Calculated properties

gas-phase dissociative electron attachment e⁻ + GeMe3(OiPr) → GeMe3 + OiPr⁻
functional: ωB97M-V//ωB97X-D3(BJ)
remark: not checked against measurements
Eth (thermochemical, 0 K): 2.33 eV

the gas-phase dissociative electron attachment e⁻ + SiF2Br → SiF2⁻ + Br
functional: PBE0-D3(BJ)//ωB97X-D3(BJ)
remark: not checked against measurements
Eth (thermochemical, 0 K): 1.67 eV

gas-phase ion-pair formation e⁻ + MoO2(NMe2)2 → MoO2(NMe2)⁻ + NMe2⁺ + e⁻
functional: ωB97M-V//ωB97X-D3(BJ)
remark: not checked against measurements; a ground state's spin is unsure; the ion is taken intact, though it has a lower isomer
Eth (thermochemical, 0 K): 10.45 eV

MoH⁻ formation by electron attachment to gas-phase Mo(O)H with loss of a neutral oxygen atom
functional: PBE0-D3(BJ)//ωB97X-D3(BJ)
remark: not checked against measurements; a ground state's spin is unsure
Eth (thermochemical, 0 K): 5.26 eV

gas-phase dissociative electron attachment e⁻ + Rh(C5Me5)(CO)2 → Rh(CO)2⁻ + C5Me5
functional: ωB97M-V//ωB97X-D3(BJ)
remark: not checked against measurements
Eth (thermochemical, 0 K): 1.85 eV

gas-phase ion-pair formation e⁻ + AlBr3(PMe3) → AlBr3⁻ + PMe3⁺ + e⁻
functional: r²SCAN-D4//ωB97X-D3(BJ)
remark: not checked against measurements
Eth (thermochemical, 0 K): 7.51 eV

gas-phase ion-pair formation e⁻ + BH2(iPr) → BH2⁻ + iPr⁺ + e⁻
functional: B2GP-PLYP-D3(BJ)//ωB97X-D3(BJ)
remark: not checked against measurements; a ground state's spin is unsure
Eth (thermochemical, 0 K): 11.25 eV

gas-phase dissociative ionization e⁻ + EtCOOH → CH2C(O)OH⁺ (rearranged) + CH3 + 2 e⁻, parent molecule: propionic acid
functional: r²SCAN-D4//ωB97X-D3(BJ)
Eth (thermochemical, 0 K): 11.77 eV

the gas-phase dissociative electron attachment e⁻ + SnCl2(NH2)2 → SnCl(NH2)2 + Cl⁻
functional: ωB97M-V//ωB97X-D3(BJ)
remark: not checked against measurements
Eth (thermochemical, 0 K): 0.21 eV

gas-phase dissociative ionization e⁻ + BCl2(SMe) → BCl(SMe) + Cl⁺ + 2 e⁻
functional: ωB97M-V//ωB97X-D3(BJ)
remark: not checked against measurements
Eth (thermochemical, 0 K): 18.13 eV

gas-phase electron-impact dissociative ionization Fe(OH)2 + e⁻ → OH⁺ + Fe(OH) + 2e⁻
functional: r²SCAN-D4//ωB97X-D3(BJ)
remark: not checked against measurements; a ground state's spin is unsure
Eth (thermochemical, 0 K): 17.51 eV

the gas-phase dissociative ionization e⁻ + ZrF3(NH2) → ZrF3⁺ + NH2 + 2 e⁻
functional: ωB97M-V//ωB97X-D3(BJ)
remark: not checked against measurements
Eth (thermochemical, 0 K): 12.24 eV

gas-phase dissociative electron attachment e⁻ + Hacnac → CH3NHC(CH)CH3⁻ + CH3CO, parent molecule: 4-methylamino-3-penten-2-one
functional: B2GP-PLYP-D3(BJ)//ωB97X-D3(BJ)
remark: not checked against measurements
Eth (thermochemical, 0 K): 3.84 eV

gas-phase dissociative electron attachment e⁻ + α-terpinene → C9H13⁻ (SMILES C[CH]C1=CC=C(C)CC1) + CH3, parent molecule: 1-isopropyl-4-methyl-1,3-cyclohexadiene
functional: r²SCAN-D4//ωB97X-D3(BJ)
remark: not checked against measurements
Eth (thermochemical, 0 K): 1.80 eV

the gas-phase dissociative electron attachment e⁻ + GeF4(OMe2) → GeF3(OMe2)⁻ (as loosely held pieces) + F
functional: PBE0-D3(BJ)//ωB97X-D3(BJ)
remark: not checked against measurements
Eth (thermochemical, 0 K): 1.53 eV

dissociative ionization of gas-phase RhOBr by electron impact to give RhBr⁺ + O + 2e⁻
functional: r²SCAN-D4//ωB97X-D3(BJ)
remark: not checked against measurements
Eth (thermochemical, 0 K): 12.83 eV